WC gives intermetallic WAl₂ (I4₁/amd) (P = 4 GPa) a calculated bandgap energy of 0.00 eV.